Formula, Symmetry, Method, V/N [A^3/atom]
Ti3CoNi2, Immm, DFT (PBEsol), 13.2